| Compound | Space group | System | Method | Remark | Result |
|---|---|---|---|---|---|
| bare TiSi2 (001) substrate (C54 phase) | - | surface Si atom (bonded to 2 Si and 4 Ti, and to W of the adsorbate; 0.1 Å below the adsorbate-free surface's top heavy atom) beside reacted WCl5 (split into Cl4W (on Si and Ti) and Cl (on Ti)), surface coverage 0.64 nm⁻² | PBEsol ΔSCF on r2SCAN+rVV10 geometries | its lab check passed, but had no case like this; the thin slab distorts; the surface is metastable, as it has a lower form; other products may be lower | binding energy of the Si 2p3/2 photoemission line (zero at the Fermi level, calibrated using one measured line) 99.43 eV; XPS chemical shift of Si 2p3/2 from the substrate component 0.27 eV |
| OH-terminated α-cristobalite SiO2(101) with 4.9 single Si-OH groups per nm² | - | band of the C-C stretch of CH bonded to two C and Hf (mixed with the bend of CH bonded to two C and Hf; C-C stretch of CH3 bonded to C; the 3rd highest in wavenumber of 3 such; 2 modes per cell) at the reacting site after the step O-H* + Hf(MeCp)2Me(OMe) → O-Hf(MeCp)2Me* + MeOH, 1.6 nm² per periodic cell | rev-vdW-DF2 | the product may have lower forms | d_avg of the bonds involved in the stretching mode 1.420 Å |
| wet-chemical step in which aqueous OH⁻ breaks the Si-Br bond on post-halogen-etch silicon (modeled as the cluster Si(SiH3)3-Br) | - | without additional explicit water molecules, etchant 1 mol L⁻¹, direct path (no adduct) | DLPNO-CCSD(T)/CBS//B3LYP-D4 plus ωB97M-V/SMD solvation | this method missed its lab check; no saddle was found, so a constrained structure stands in for it; with so few waters the separated reactants lie too high, so the etchant seems too reactive | ΔG‡ relative to separated reactants (Si-O forming, Si-Br breaking, 25 °C) 20.9 kJ/mol |
| the aqueous cleavage of the Ge-Si bond of GeH2(SiH3)-SiH3 (a cluster model of SiGe) by HF | - | no further explicit waters, etchant at 1 mol/L, direct path with no adduct | r2SCAN-D4/SMD//B3LYP-D4 | this method missed its lab check; the change with temperature is unreliable; ωB97M-V's barriers for Ge and SiGe are far above those from measured etch rates | log10 of the reaction rate per bond in 1/s from the Eyring equation at 80 °C with 1 M etchant -15.4 |
| reactant complex (RC) for the ligand-exchange reaction NbH3Cl2 + BH3 → NbH4Cl + BH2Cl in the gas phase | - | multiplicity = 1 | ωB97X-D3(BJ) | - | d(B–Cl) for the bond formed by the reaction 3.83 Å; Mayer bond order for the boron–chlorine bond established in the course of the reaction 0.00 |
| Re diffusion along the coincidence interface of Mo(001) with TiN(001) | - | 8:9 surface unit cells, twist angle 45°, in-plane strain in TiN of -0.7% and -0.7% | DFT (r2SCAN) | this method missed its lab check; an idealized interface | energy difference between substitutional Re and the most stable state of Re there 0.00 eV; E(Re_Mo + V_Mo pair) − E(most stable Re state there) 0.84 eV; interstitial or interstitialcy Re defect energy, with the most stable Re state there as zero 2.11 eV |
| BAs (F-43m) with O on 6.25% of the As sites (2.3×10²¹ cm⁻³) | - | periodic array of neutral dopants, at the undoped r2SCAN lattice, site symmetry mm2, no spin-orbit coupling | HSE06 on r2SCAN geometries | not checked against measurements; the valence band edge is ill-defined | shift on doping of the fourth-lowest level into which the valence band edge splits (majority spin) 0.276 eV; spectral weight of the fourth-lowest level into which the valence band edge splits (majority spin) 21 %; shift on doping of the fifth-lowest level into which the valence band edge splits (majority spin) 1.472 eV; spectral weight of the fifth-lowest level into which the valence band edge splits (majority spin) 12 % |
| AlHBr* → AlBr* + H* over the clean Al-terminated D023-ZrAl3(110) surface | - | - | harmonic transition-state theory on RPBE//rev-vdW-DF2 | - | lg(k_fwd/s⁻¹) at 200 °C 11.0; lg(k_fwd/s⁻¹) at 300 °C 11.4; lg(k_fwd/s⁻¹) at 400 °C 11.7; log10 of the reverse rate coefficient in s⁻¹ per surface site at 300 °C, for unit coverages of the reacting species 11.7 |
| amorphous Al2O3 on amorphous In3GaZn2O8 | - | O atom (bonded to 1 Ga at 1.85 Å, 1 Zn at 1.89 Å and 1 In at 2.19 Å; 3.6 Å from the defect's centre; 1.7 Å into the amorphous In3GaZn2O8 from the interface) at an In vacancy with added H (charge -2; 2.3 Å into the amorphous In3GaZn2O8 from the interface) in a stack | HSE06 ΔSCF | atoms' shifts narrowly missed their lab check; one small model of the interface; includes a wider rearrangement of the stack; atoms move off their sites | EB(O 1s, with defect) − EB(O 1s, same atom without defect) -0.14 eV |
| ZrSiO4 | I41/amd | N_O defect, total magnetization (μB): 2 for q = +3, 1 for q = +2, metastable minimum for q = +2 | HISS | one charge is never the lowest (negative U); the same atoms are lower as another defect | generalized coordinate change ΔQ, charge states +3/+2 3.62 amu^½ Å; maximum atomic displacement between charge states +3 and +2 0.57 Å |
| the reaction Si2H6* → SiH3SiH2* + H* on Mo(110) precovered with 3.6 Br per nm² | - | 1.12 nm² cell | harmonic transition-state theory on optB88-vdW//rev-vdW-DF2 | the same calculation in rev-vdW-DF2 missed its lab check on clean surfaces' barriers; may be too fast, as any rise to the separated fragments isn't counted; a reactant or product has no intact minimum; further bonds break past the saddle | log10 of the reactive sticking coefficient at 300 °C, neglecting site blocking by the layer 0.0 |
| monoclinic HfO2 | P21/c | Ba on Hf's site next to W on Hf's site, in its lowest form at each charge | hybrid DFT (HSE06) | the supercell may bias an open shell's anisotropy; not checked against measurements | min eig(Pij), elastic dipole tensor, q = -2, EF − E_VBM = 0 (positive for expansion) 18.2 eV; intermediate principal value of the elastic dipole tensor (positive = expansive) for charge state -2, Fermi level at the VBM 22.6 eV; maximum eigenvalue of the elastic dipole tensor Pij for q = -2 and EF = E_VBM (positive = expansive) 34.7 eV |